gaseous HfCl2(OSiH3), name: dichloro(siloxo)hafnium by ωB97M-V//ωB97X-D3(BJ) (remark: not checked against measurements) -> adiabatic electron affinity 1.18 eV
chlorine–zinc neutral-atom pair in isolation, lowest state identified, negative values mean the zinc end is negative by scalar-relativistic r²SCAN -> dipole moment (0.5 Å apart) -2.85 D, dipole moment (0.6 Å apart) -4.03 D, dipole moment (0.7 Å apart) -0.01 D, dipole moment (0.8 Å apart) -0.49 D, dipole moment (0.9 Å apart) -0.49 D, dipole moment (1 Å apart) -0.44 D